First-principles data

ordered AlSb0.125As0.875 [F-43m], B at an interstitial site, an ordered alloy by HSE06 (remark: this charge state isn't settled) -> distance from the B atom to its nearest neighbour, Al (charge +3) 2.15 Å, distance from the B atom to its nearest neighbour, Al (charge +1) 2.07 Å, distance from the B atom to its nearest neighbour, Al (charge -1) 2.07 Å